Simulation summary

trigonal WMo$_{3}$Se$_{6}$Te$_{2}$ in P3m1, +2% uniaxial strain along [1-100], other dimensions held
functional: rev-vdW-DF2
electron effective mass: 0.74 m₀

monoclinic Ge$_{5}$SiP$_{6}$ in Cm, +1.2% uniaxial strain along [100]
functional: DFT-LDA
remark: doubtful: the gap is so narrow that the bands may be inverted
electron effective mass: 0.28 m₀

hexagonal ScN in P6$_{3}$/mmc, +1.12% shear strain between [0001] and [1-100]
functional: DFT-LDA
remark: doubtful: the gap is so narrow that the bands may be inverted
electron effective mass: 0.31 m₀

trigonal YInAl$_{2}$O$_{6}$ in P-3m1
functional: DFT-LDA
electron effective mass: 0.41 m₀